DFT results

TiGeSi (space group C2/c), +1% uniaxial strain along [100]; PBE; cell length a 4.983 angstrom; b lattice parameter 8.461 angstrom; unit cell dimension c 5.001 angstrom; density 5.391 g/cm³; average nearest-neighbour interatomic distance 2.591 angstrom; minimum first-shell distance around Si 2.583 angstrom
ZrTaN$_2$ (space group P-6m2); PBE; cell length a 3.063 angstrom; unit cell dimension c 5.584 angstrom; density 10.98 g/cm³; average nearest-neighbour interatomic distance 2.232 angstrom; minimum first-shell distance around Zr 2.297 angstrom; maximum distance from Zr to its first-shell neighbors 2.297 angstrom